First-principles data

Compound, System, Method, Remark, log10(p_vap/Pa) at 25 °C, log10(p_vap/Pa) at 50 °C, log10(p_vap/Pa) at 100 °C, log10(p_vap/Pa) at 150 °C, Solid–vapour equilibrium temperature at 1 Torr [K]
solid Os2(C5HF6N2)2(CO)6 (C5HF6N2 has SMILES FC(F)(F)c1cc(C(F)(F)F)[n-]n1), "crystalline molecular solid, P4̄21m symmetry, primitive-cell Z = 2", rev-vdW-DF2, "this method missed its lab check on differences between like compounds; melting and decomposition are ignored; this method overstates metal-organics' vapor pressures, on average over tenfold; this functional's sublimation energies depend on the pseudopotentials", -2.5, -0.9, 1.6, 3.5, 385